{"formula": "TiW₆Re₃", "sg": "R3̄m", "xc": "r²SCAN", "ρ_calc [g/cm³]": 18.32, "energy above the convex hull of competing phases [meV per atom]": 14, "E_coh [eV atom⁻¹]": 7.66, "total density of states (TDOS) at EF [per eV per atom]": 0.40}
{"formula": "Co₂MnGe", "sg": "Fm3̄m", "xc": "r²SCAN", "maximum local magnetic moment [Bohr magnetons]": 3.17, "spontaneous magnetization [T]": 1.27, "magnitude of the spin polarisation P at the Fermi energy [%]": 80, "energy of the lowest non-ferromagnetic order relative to the ferromagnetic state [meV per magnetic atom]": 150, "experimental value": "ordered moment = 3.61 μB (for Mn, spin moment, neutron scattering), saturation magnetisation = 1.259 T (L21)"}
{"formula": "ordered Ge₀.₁₂₅Si₀.₈₇₅C", "sg": "P3m1", "xc": "HSE06", "ρ_calc [g/cm³]": 3.62, "energy above the convex hull of competing phases [meV per atom]": 55}
{"formula": "NbV₂O₇", "sg": "Pa3̄", "case": "double counting: following, kelvin: 600", "xc": "r2SCAN+DMFT at 600 K, paramagnetic", "DMFT-calculated electronic gap of the paramagnet [eV]": 0.0, "DMFT mass renormalization": 1.35}
{"formula": "Tl₃In₃Se₂S₄", "sg": "C2/m", "xc": "r²SCAN", "bulk modulus B0 [GPa]": 51}
{"formula": "BaRe₂Os₄B₂", "sg": "I4/mmm", "xc": "BEEF-vdW", "calculated Eg [eV]": 0.00}
{"formula": "ordered SnTe₀.₂₅Se₀.₇₅", "sg": "Pm", "xc": "HSE06", "calculated smallest direct gap [eV]": 1.20}
{"formula": "MnFePt2", "sg": "Pmmm", "xc": "r²SCAN", "ρ_calc [g/cm³]": 14.55, "energy above the convex hull of competing phases [meV per atom]": 15, "E_coh [eV atom⁻¹]": 5.34, "total density of states (TDOS) at EF [per eV per atom]": 0.47}
{"formula": "Mg2HfIr2Cu", "sg": "P4/mmm", "xc": "r²SCAN", "300 K resistivity of 8-nm-wide square nanowires calculated with the r²SCAN functional [μΩ·cm]": 12.8}
{"formula": "CuTeBr", "sg": "P4122", "case": "carriers: electrons", "xc": "HSE06 with spin-orbit coupling where it matters, at 300 K", "conduction-band DOS effective mass from HSE06 [m0]": 0.51}
{"formula": "IrBe₂", "sg": "I4/mmm", "xc": "r²SCAN", "average volume per atom [A^3/atom]": 10.1}
{"formula": "IrZn₂", "sg": "Cmmm", "xc": "r2SCAN+rVV10", "calculated Eg [eV]": 0.00, "experimental value": "IrZn2 (phase not stated): band gap = 0 eV (a metal, no gap)"}
{"formula": "LiNiCr(PO₄)₂", "sg": "Pmn2₁", "xc": "r2SCAN+U", "bulk modulus B0 [GPa]": 131}
{"formula": "Na₂BaNb₄O₈", "sg": "P6₃/mmc", "xc": "HSE06", "calculated Eg [eV]": 1.59}
{"formula": "LiN", "sg": "Pnma", "xc": "r²SCAN", "formation enthalpy [eV atom⁻¹]": -0.36}
{"formula": "ordered Ga₀.₅Al₀.₅Te", "sg": "R3m", "case": "temperature: 600, bands: hse06, carriers: electrons, doping: 19", "xc": "r2SCAN's bands fitted to HSE06's (with spin-orbit coupling)", "input bandgap (HSE06+SOC) [eV]": 0.86}
{"formula": "Li₂SrCa₂Ge₂Te₄Se₂", "sg": "R3̄m", "xc": "r2SCAN+rVV10", "average volume per atom [A^3/atom]": 27.0}
{"formula": "Mg₃ZnSi₃As₆Se", "sg": "R3", "xc": "r2SCANh", "total magnetic moment per atom [μB per atom]": 0.00}
{"formula": "Be₁₆BC₇", "sg": "R3̄m", "xc": "r²SCAN", "bulk modulus B0 [GPa]": 198}
{"formula": "lithium calcium phosphate", "sg": "P31c", "xc": "r²SCAN", "ion-clamped dielectric constant": 2.67, "lowest zone-centre optical mode frequency [cm^-1]": 41, "highest phonon frequency at Γ with the non-analytical term correction [cm^-1]": 1143, "mean polar phonon frequency [cm^-1]": 59}
{"formula": "Ge₃As₂Te₆", "sg": "R3m", "xc": "HSE06", "calculated smallest direct gap [eV]": 0.15}
{"formula": "Ba4Pd3Si20", "sg": "Pm-3n", "xc": "r²SCAN", "formation enthalpy [eV atom⁻¹]": -0.33}
{"formula": "Ni2WMoSe4Cl4", "sg": "P-6m2", "xc": "HSE06", "calculated smallest direct gap [eV]": 1.50}
{"formula": "(001) PoSe₃ surface", "sg": "P2/m", "xc": "r2SCAN+rVV10", "specific surface energy [J/m^2]": 0.17}